PET-MAD-S 1.6 (machine-learned potential) run on Cs3KRb2Au3I3 (Cm) (remark: without LO-TO splitting) finished: top zone-centre optical mode = 98 cm⁻¹
HISS run on cubic perovskite SrFeO3 (Pm-3m), +3% uniaxial strain along [001] finished: lowest optical phonon frequency at Γ (imaginary shown as negative) = 159.4 cm⁻¹
r2SCAN+rVV10 run on Ta3Pd (Pm-3n) finished: density of states within about 0.2 eV of the Fermi energy = 0.991 states/eV per atom
OFR2 run on CsSrH2F (P4/mmm), +3% (001) biaxial strain finished: strain energy Es = 5.058 meV/atom, avg. in-plane stress (+ = tension) = 1.414 GPa
GW (G₀W₀@r2SCAN) run on LaTaO4 (I4_1/a) finished: computed energy band gap = 6.98 eV
mTASK run on CdTiTeO6 (P312) (remark: doubtful) finished: directionally averaged hole effective mass (harmonic mean) = 1.620 m0
HSE run on Na3In2GaO6 (P-31m), +2% uniaxial strain along [0001], other dimensions held finished: computed direct band gap = 3.716 eV
HSE run on Na2Pd3O4 (Immm) finished: mean atomic volume = 12.2 Å³/atom
r²SCAN run on Mg5S3Se2 (I-4m2) finished: mean atomic volume = 24.1 Å³/atom
r²SCAN run on FeIr2 (P-3m1) finished: net magnetic moment μ = 1.00 μB per atom
HSE run on GeSi (I4/mmm) finished: density of states within about 0.4 eV of the Fermi energy = 0.373 states/eV per atom
r²SCAN run on Sc2Pd2PBiO2 (P4mm) (remark: without LO-TO splitting) finished: top zone-centre optical mode = 549 cm⁻¹
PET-OMAD-S (machine-learned potential) run on HgIn2Te4 (P-42m) finished: maximum zone-centre phonon frequency ω_max of the modelled cell = 173.8 cm⁻¹
r²SCAN run on AlScN2 (C2/m), +1.5% (100) biaxial strain finished: lowest optical phonon frequency at Γ (imaginary shown as negative) = 145.5 cm⁻¹, ε∞ (isotropic average) = 7.201, long-wavelength index of refraction (isotropic average) = 2.683
MACE-MPA-0 (machine-learned potential) run on Ba2AuAs (R3m) finished: mean atomic volume = 38.8 Å³/atom
r²SCAN run on Cu2CdSiS2Te2 (C2), +2% [001] uniaxial strain (remark: without LO-TO splitting) finished: top zone-centre optical mode = 461 cm⁻¹
SCAN run on Ge3Se5O (P1) (remark: doubtful: it includes the strain energy of another functional's geometry) finished: formation enthalpy = -0.39 eV/atom
GGA-PBEsol run on TaNbRu4Ir2 (I4/mmm), in the TaNbRu4Ni2 lattice finished: density of states within about 0.2 eV of the Fermi energy = 0.847 states/eV per atom
HSE run on RbAlPH (P6_3mc), -1.5% (0001) biaxial strain finished: lowest optical phonon frequency at Γ (imaginary shown as negative) = 61.87 cm⁻¹
GFN1-xTB (tight binding) run on MoTi3C4 (I4/mmm) finished: lowest optical phonon frequency at Γ (imaginary shown as negative) = 198.6 cm⁻¹
GGA-PBEsol run on K2LiInBr2Cl4 (P1) finished: formation enthalpy = -1.59 eV/atom
GGA-PBEsol run on NiCuIn (Amm2) finished: lowest optical phonon frequency at Γ (imaginary shown as negative) = 41.53 cm⁻¹
LDA run on SrAl2C2 (P-3m1), +0.8% biaxial strain in the (0001) plane finished: mean atomic volume = 13.8 Å³/atom
HISS run on Ca2HfZrAs4 (P2/m) (remark: without LO-TO splitting) finished: top zone-centre optical mode = 244 cm⁻¹